Formula; Space group; Functional; ΔHf [eV/atom]
RbKAl2F8; Cmmm; r2SCAN+rVV10; -3.7